Simulation summary

PET-OMat-S (machine-learned potential) run on Mo3SeS5, sheet (remark: doubtful: the cell and its end members may not have kept one structure) finished: E_mix (reference: MoSe₂ and MoS₂ sheets of the same type) = -0.253 meV atom⁻¹